First-principles data

Calculations on Cl2 F12 Sn7 (space group P$\bar{6}$, #174) with r2SCAN yield a ΔE$_f$ of -2.17 eV per atom.
With r2SCAN+U+rVV10, we obtain for Cs1 I6 Mg1 Ti1 (space group C2, #5) a ΔE$_f$ of -1.18 eV per atom.
With r2SCAN+rVV10, we obtain for Am1 Cl6 La1 (space group P$\bar{6}$, #174) a ΔE$_f$ of -2.63 eV per atom.
Calculations on Al1 B2 Bi1 O6 (space group C2, #5) with r2SCAN yield a ΔE$_f$ of -2.46 eV per atom.
With r2SCAN, we obtain for Ag5 In2 (space group C2/c, #15) a ΔE$_f$ of -0.02 eV per atom.
Calculations on C$_{14}$H$_8$ClCrHgNO$_3$ (space group P2$_1$, #4) with r2SCAN+rVV10 yield a ΔE$_f$ of -0.18 eV per atom.
Calculations on ScNiPdIn (space group F-43m) with r2SCAN yield a ΔE$_f$ of -0.64 eV per atom.
With r2SCAN, we obtain for H2 O4 Tm1 Y1 (space group Pm, #6) a ΔE$_f$ of -2.90 eV per atom.
With r2SCAN, we obtain for SrNdH5 (space group I41md) a ΔE$_f$ of -0.65 eV per atom.
With r2SCAN, we obtain for Os1 Re1 V6 (space group P4/mmm, #123) a ΔE$_f$ of -0.37 eV per atom.
With r2SCAN+rVV10, we obtain for At1 Br3 Ca2 (space group R$\bar{3}$m, #166) a ΔE$_f$ of -2.11 eV per atom.
With r2SCAN+rVV10, we obtain for C$_{18}$H$_{16}$N$_4$O$_2$S (space group P1, #1) a ΔE$_f$ of -0.11 eV per atom.
Calculations on As1 Bi1 Y3 (space group Pnma, #62) with r2SCAN+rVV10 yield a ΔE$_f$ of -1.16 eV per atom.
With r2SCAN+rVV10, we obtain for SbClF3 (space group Pm) a ΔE$_f$ of -2.08 eV per atom.
With r2SCAN+rVV10, we obtain for Ba1 Cd1 I4 (space group I4$_1$/amd, #141) a ΔE$_f$ of -1.32 eV per atom.
With r2SCAN, we obtain for Cu1 F5 Zn1 (space group P2$_1$/c, #14) a ΔE$_f$ of -2.02 eV per atom.
Calculations on Fr1 Li1 Mg1 S2 (space group I$\bar{4}$m2, #119) with r2SCAN+rVV10 yield a ΔE$_f$ of -1.59 eV per atom.
With r2SCAN, we obtain for Ag3 Ca1 Y1 (space group Cmcm, #63) a ΔE$_f$ of -0.24 eV per atom.
Calculations on Mg6InSn2 (space group Immm) with r2SCAN yield a ΔE$_f$ of -0.09 eV per atom.
With r2SCAN+rVV10, we obtain for CsRb5Bi2 (space group P3m1) a ΔE$_f$ of -0.48 eV per atom.
Calculations on Cu1 La4 Ni1 O8 (space group C2/m, #12) with r2SCAN+U yield a ΔE$_f$ of -2.98 eV per atom.
Calculations on Al1 Cu2 In1 Pt2 Zr2 (space group P$\bar{4}$m2, #115) with r2SCAN yield a ΔE$_f$ of -0.74 eV per atom.
Calculations on ScMgAg (space group I4mm) with r2SCAN yield a ΔE$_f$ of -0.15 eV per atom.
Calculations on HfNbCr (space group Imma) with r2SCAN yield a ΔE$_f$ of 0.08 eV per atom.
With r2SCAN+U, we obtain for Ce1 Ga1 Mn2 O6 (space group R3, #146) a ΔE$_f$ of -2.46 eV per atom.
With r2SCAN+rVV10, we obtain for C$_{14}$H$_{10}$ClP (space group P2$_1$, #4) a ΔE$_f$ of -0.01 eV per atom.
Calculations on Ba1 C1 Ga2 Ru2 (space group P4/mmm, #123) with r2SCAN yield a ΔE$_f$ of -0.30 eV per atom.
With r2SCAN+rVV10, we obtain for Ac1 Cd1 Cl6 K1 (space group P$\bar{3}$1c, #163) a ΔE$_f$ of -2.22 eV per atom.
With r2SCAN+rVV10, we obtain for In1 La3 Te6 (space group Cmc2$_1$, #36) a ΔE$_f$ of -1.48 eV per atom.
With r2SCAN+rVV10, we obtain for Se4 Sn1 Zn2 (space group P$\bar{4}$2m, #111) a ΔE$_f$ of -0.63 eV per atom.
With r2SCAN, we obtain for BaCaCu2Zn2 (space group P-3m1) a ΔE$_f$ of -0.14 eV per atom.
Calculations on SrIrIn4 (space group Pmma) with r2SCAN yield a ΔE$_f$ of -0.48 eV per atom.